r2SCAN run on Mn substituting for Ni at the Σ7 (321)[-111] symmetric tilt grain boundary in CsCl-type NiAl, 1.09 solute atoms per nm² finished: min. Mn-Al interatomic distance, d_min = 2.49 Å, min. Mn-Ni interatomic distance, d_min = 2.58 Å, Bader charge of the Mn solute = -0.11 e, segregation-induced normal expansion of the grain boundary, relative to the undecorated boundary = 0.04 Å, Mn dopant magnetic moment = 3.54 μB